Simulation summary

| Crystal | Space group | System | Functional | Remark | Result |
|---|---|---|---|---|---|
| Ca3MnN4 | Pmn21 | Na substituting for Ca (site 1 of 2), 1 in 12 | PBEsol+DMFT | - | maximum PM-phase persistent d-shell moment 1.445 μ_B; maximum short-time (τ = 0) d-shell moment 2.138 μ_B |
| Ag1 Ti2 Zr3 (110) | No. 123 | 6.5 Å thin film | DFT-r2SCAN | - | work function Φ 3.85 eV |
| SrMg5In6 | Cmmm | (010) surface, 7.1 Å film | DFT (LDA) | - | near-Fermi-level density of states (DOS, window half-width ≈ 0.2 eV) 0.541 states/eV per atom |
| CmSe2 | P4/nmm | As substituting for Se (8-fold site), 1 in 16 | DFT-PBEsol | - | lattice constant a 4.038 angstrom; c-axis lattice parameter 8.347 angstrom; ⟨d_NN⟩ (dopant site, 8-fold coordination) 2.888 angstrom; relative change in volume per atom -0.058 % |
| YNiCu | Pmma | neutral Y vacancy, 24-atom cell, from the pure elements | DFT-PBEsol | - | E_f 4.09 eV |
| Ti1 Zn3 | - | film, in (0001) orientation,, thickness ~8 Å, Pt replacing the outermost Zn atoms | DFT-r2SCAN | - | near-Fermi-level density of states (DOS, window half-width ≈ 0.2 eV) 0.587 states/eV per atom |
| Au1 Sb1 Tl1 | No. 33 | indium at the thallium position (site 2 of 2), 1 out of 8 | DFT-r2SCAN | - | near-Fermi-level density of states (DOS, window half-width ≈ 0.4 eV) 0.270 states/eV per atom |
| Sc3 Se1 (001) | No. 63 | 12.7 Å thin film | DFT-r2SCAN | - | calculated E_g 0.00 eV |
| Ga2 Y1 Zn2 | No. 139 | - | DFT-HSE06 | - | bulk modulus 80 GPa |
| Au6Cu5In | P2/m | - | DFT-HSE06 | doubtful: it includes the strain energy of another functional's geometry | formation energy -0.10 eV atom⁻¹ |
| Cr1 Ir1 | No. 187 | - | MVS | - | near-Fermi-level density of states (DOS, window half-width ≈ 0.4 eV) 0.940 states/eV per atom |
| Al3 Mg1 Zr12 | No. 123 | germanium at the aluminum position (site 1 of 2), 1 out of 6 | DFT-HSE06 | doubtful: it includes the strain energy of another functional's geometry | substitution energy E_sub -0.29 eV |
| Al3 Ga1 In2 Sb6 | No. 156 | neutral indium monovacancy (site 1 of 2), periodic cell with 36 atoms | B1WC | doubtful | M_tot per cell 0.002 μ_B; highest spin magnetic moment among all atomic sites 0.021 μ_B |
| H4 Pt1 Sr1 | No. 71 | neutral hydrogen monovacancy, periodic cell with 36 atoms | DFT-r2SCAN | - | average displacement of first-nearest-neighbor atoms away from the defect site -0.015 angstrom; max. displacement of host atoms 0.175 angstrom |
| Al1 Mg5 Pt6 | No. 71 | - | OFR2 | - | near-Fermi-level density of states (DOS, window half-width ≈ 0.4 eV) 0.222 states/eV per atom |
| mullite-type Bi2Al4O9 | - | - | WC | doubtful: it includes the strain energy of another functional's geometry | formation energy -2.47 eV atom⁻¹ |